Computed values

- VGe2 (space group P6222, no. 180): PET-OMat-S (machine-learned potential) cell volume per atom 14.9 Å3/atom
- HfMoC2 (space group P-3m1), Zr substituting for Hf, 1 in 9: MACE-MPA-0 (machine-learned potential) ΔE_sub 0.35 eV
- ordered CsBr0.25Cl0.75 (space group Im-3m, no. 229): PBEsol reciprocal of the direction-averaged inverse hole effective mass 1.093 m0, G_H 10.40 GPa, Hill-averaged Young's modulus 26.09 GPa, maximum phonon frequency at Γ (simulation cell) 105.6 cm^-1, CsCl–CsBr mixing energy (Pm-3m endmembers as reference) 6.188 meV per atom, ν_VRH 0.254
- GaAl2Sb3 (space group Imm2, no. 44), selenium-for-antimony substitution (next to 2 Al and 2 Ga), 1 in every 15 substituted: PBEsol a-axis length 4.353 Å, unit-cell parameter b 13.00 Å, c lattice constant 6.140 Å, average bond length at the dopant site (4 nearest neighbors) 2.606 Å, volumetric strain based on volume per atom -0.416 %
- CoNiB2(110) (space group Amm2, no. 38), 6.2-Å-thick slab: PBEsol density of electronic states g(E) within roughly 0.2 eV on either side of the Fermi level 0.480 states/eV per atom
- 1T-TiSe2, neutral titanium vacancy, calculated in a cell of 27 atoms: PBE+D3(BJ) mean outward relaxation of the nearest neighbours around the defect 0.004 Å, displacement d_max of the most displaced host atom 0.039 Å
- β-Ge3N4 (space group P63/m), (0001) surface, 6.2 Å film: PBE0@PBE theoretical band gap 3.15 eV
- ferroelectric LiNbO3 (space group R3c, no. 161), neutral niobium on the lithium site, 40-atom supercell, referenced to the pure elements: AM05 (remark: doubtful: it includes the strain energy of another functional's geometry) E_f 2.24 eV
- RbLiS(100) (space group P4/nmm, no. 129), 6.5-Å-thick slab: PBE theoretical lowest direct band-gap energy E_dir 2.233 eV
- Li2Si (space group R-3m, no. 166), zinc-for-lithium substitution (11-fold site), 1 in every 16 substituted: PW91 (remark: doubtful: it includes the strain energy of another functional's geometry) ΔE_sub 0.36 eV
- HgPBr (space group Cm, no. 8): PBE+D3(BJ) density of electronic states g(E) within roughly 0.2 eV on either side of the Fermi level 0.123 states/eV per atom, G_H 6.53 GPa, Hill-averaged Young's modulus 18.18 GPa, ν_VRH 0.393
- KInS2 (space group R-3m, no. 166), neutral indium on the potassium site, calculated in a cell of 28 atoms: r2SCAN theoretical largest energy gap near the Fermi level 1.874 eV, theoretical energy gap between occupied and unoccupied states 1.874 eV